harmonic transition-state theory on r2SCAN+rVV10//rev-vdW-DF2 run on reaction CoCl2* + SiH3* → CoCl* + SiH3Cl* on the Co/Si-terminated CoSi2(110) surface (remark: the same calculation in rev-vdW-DF2 missed its lab check on barriers; further bonds break past the saddle) finished: log10(k_f/s⁻¹) at 200 °C, per site at unit coverages = 4.0, log10(k_f/s⁻¹) at 300 °C, per site at unit coverages = 5.6, log10(k_f/s⁻¹) at 400 °C, per site at unit coverages = 6.7, log10 of the site-normalized backward rate constant in s⁻¹ at unit coverages, 300 °C = 5.3
r2SCAN on r2SCAN+rVV10 geometries run on F-terminated Si(100)-(2×1) (one F per dimer atom), O atom (in O2Ru; bonded to Ru) of reacted RuO4 (split into O2Ru (on Si) and 2 × O (on Si)), adsorption density 0.85 nm⁻² (remark: other products may be lower) finished: initial-state Bader charge of O (no core hole) = -0.56 e